DFT results

Compound & Method & Remark & Desorption rate constant at 200 °C, log10(k/s⁻¹) & Desorption rate constant at 300 °C, log10(k/s⁻¹) & Desorption rate constant at 400 °C, log10(k/s⁻¹) \\
\hline
Al(CH3)2F adsorbed on Al/Ru-terminated RuAl(110) & detailed balance with unit sticking on r²SCAN+rVV10//rev-vdW-DF2 & the same calculation in rev-vdW-DF2 missed its lab check on binding energies; some starts fell apart, so it may be short-lived; the slab's lower magnetic state isn't used & -3.5 & 0.2 & 2.7 \\